Calculated properties

Task: estimate the HSE06 (relaxed in HSE06) result for N on O's site in amorphous InGaZnO4 (at an O site originally bonded to Zn at 1.91 Å, In at 2.16 Å, In at 2.16 Å, In at 2.29 Å) (remark: a learned potential made the glass; not checked against measurements, and a related check on crystals missed; one site in one model).
Answer: (+/0) defect level below the bottom of the conduction band 1.36 eV, (0/−) defect level below the bottom of the conduction band 1.02 eV, (+/−) defect level above the top of the valence band 1.33 eV, (+/0) defect level above the top of the valence band 1.17 eV and (0/−) defect level above the top of the valence band 1.50 eV